Computed values

Calculations on Zn substituting for Ru at the Σ3 (112)[1-10] symmetric tilt grain boundary in RuAl with the CsCl structure (optimal segregation site, A = 0.87 nm² per solute atom) with r²SCAN (remark: the host has moments that may be an artifact) yield a minimum Zn-Ru distance from the solute of 2.58 Å, a minimum Zn-Al distance from the solute of 2.61 Å, an atoms-in-molecules (AIM) charge of the Zn solute atom of -0.25 e and a V$_{Voronoi}$ of the Zn solute of 14.2 Å^3.